Calculations on Fe2ScF9(10-10) (space group P-3m1) (top layer half a layer of F, then FeF, 2 F and ScF) with r2SCAN+U yield a local moment on the iron atoms nearest the surface of 3.78 μB.

Calculations on the (11-20) surface of LaCr6S8 (space group R-3) (ending in S over CrS) with DFT-r2SCAN yield a local moment on the chromium atoms nearest the surface of 3.14 μB.

Calculations on the (001) surface of EuPdCd (space group Pnma) (ending in Eu over Pd) with DFT-r2SCAN yield a local moment on the europium atoms nearest the surface of 6.90 μB.

With DFT-r2SCAN, we obtain for BaMn2As2(103) (space group I4/mmm) (top layer Mn, then As) a local moment on the manganese atoms nearest the surface of 4.07 μB.

Calculations on Ruddlesden–Popper La4Co3O10(10-1) (space group P21/c) (top layer O (out of LaO2), then La0.5O0.5 (out of LaO2), La0.5O1.5 (out of LaO2), Co, LaO (out of LaO2), O, Co, O, LaO2, Co, LaO2, LaO2, Co, LaO2 and O) with DFT-r2SCAN yield a local moment on the cobalt atoms nearest the surface of 2.08 μB.

With DFT-r2SCAN, we obtain for Mn5Ge2(021) (space group Ibam) (top layer Mn, then Mn and MnGe2) a local moment on the manganese atoms nearest the surface of 3.87 μB.

Calculations on Ce4NS3Cl3(110) (space group Cmc21) (top layer S, then 2 Cl) with DFT-r2SCAN yield a local moment on the cerium atoms nearest the surface of 0.94 μB.

With DFT-r2SCAN, we obtain for PrCo2In(001) (space group Pmma) (top layer In, then Pr) (remark: 4f moments left out) a local moment on the cobalt atoms nearest the surface of 1.82 μB.

With r2SCAN+U, we obtain for K2PbNi(NO2)6(100) (space group Fm-3) (top layer 2 O, then half a layer of K and N) a local moment on the nickel atoms nearest the surface of 1.58 μB.

With DFT-r2SCAN, we obtain for Zr3Ti2Ga3(10-11) (space group P63/mcm) (top layer half a layer of Zr, then TiGa, ZrGa, TiGa and 2 Zr) a local moment on the titanium atoms nearest the surface of 1.17 μB.

Calculations on Mn3FeCo4(101) (space group P4/mmm) (top layer half a layer of Fe, then Co) with DFT-r2SCAN yield a local moment on the iron atoms nearest the surface of 3.18 μB, a local moment on the cobalt atoms nearest the surface of 2.10 μB and a local moment on the manganese atoms nearest the surface of 3.82 μB.

With r2SCAN+rVV10, we obtain for OsBr4(010) (space group Pbca) (top layer Br, then Br and Os) a local moment on the osmium atoms nearest the surface of 1.09 μB.

With DFT-r2SCAN, we obtain for Sc3CoIn2(101) (space group P4/mmm) (top layer Sc, then In) a local moment on the scandium atoms nearest the surface of 0.23 μB and a local moment on the cobalt atoms nearest the surface of 1.09 μB.

With DFT-r2SCAN, we obtain for MnCo2Al4(01-12) (space group R-3m) (top layer half a layer of Mn, then Al) a local moment on the manganese atoms nearest the surface of 3.86 μB.

With DFT-r2SCAN, we obtain for V3Sn(010) (space group Cmcm) (top layer VSn, then 2 V) a local moment on the vanadium atoms nearest the surface of 1.81 μB.

With DFT-r2SCAN, we obtain for kagome Fe3Sn2(01-12) (top layer Sn, then 2 Fe) a local moment on the iron atoms nearest the surface of 2.84 μB.